formula, symmetry, system, functional, remark, result
LaTiNO₂, "Pmma, #51", constrained to the LaZrNO₂ lattice, GGA-PBEsol, -, conduction-band effective mass 0.45 mₑ
HoFe₂Ni₄Al₆, "Immm, #71", -, GGA-PBE, -, average volume per atom 13.8 Å³/atom
Ta₂V₃CN₄, "Amm2, #38", -, GGA-PBE, -, mean density of states in a window of roughly ±0.2 eV centred on E_F 0.402 states/eV per atom
MgZn₂O₃, "Cmc2₁, #36", "ordering with Cmc21 symmetry, 33% of pairs unlike", PBE+D3(BJ), doubtful: it includes the strain energy of another functional's geometry, formation energy from the elements -1.80 eV atom⁻¹
AlPS2Te2, C2, -, PBE+D3, -, conduction-band effective mass 0.61 mₑ
YInGaSb₃, "C2/m, #12", -, GGA-PBEsol, -, crystallographic density D_x 6.861 g/cm^3; average nearest-neighbor distance ⟨d_NN⟩ 2.865 angstrom; a-axis length 18.83 angstrom; cell length b 4.239 angstrom; c lattice constant 8.129 angstrom; β angle of the conventional unit cell 107.7 degrees
LiFe₆Ga₄, "R3̄m, #166", -, WC, doubtful: it includes the strain energy of another functional's geometry, formation energy from the elements -0.17 eV atom⁻¹
Cd₂Bi₂Te₅, "P3̄m1, #164", -, DFT-LDA, doubtful, mean density of states in a window of roughly ±0.2 eV centred on E_F 0.092 states/eV per atom
TiVO₄, "Pmn2₁, #31", sheared by +6.75% between the [001] and [100] axes, GGA-PBEsol, -, average nearest-neighbor distance ⟨d_NN⟩ 1.796 angstrom; d_min(O–first shell) 1.708 angstrom; longest O bond length in the first coordination shell 1.948 angstrom
ordered AlP₀.₃₇₅As₀.₆₂₅, "Amm2, #38", -, r2SCAN meta-GGA, -, formation energy from the elements -0.67 eV atom⁻¹
ordered In₀.₂₅Al₀.₇₅N, "Pmn2₁, #31", -, SevenNet-l3i5 (machine-learned potential), -, average volume per atom 11.8 Å³/atom
Nb₆AsP₅, "Imm2, #44", -, GGA-PBE, -, mean density of states in a window of roughly ±0.4 eV centred on E_F 0.280 states/eV per atom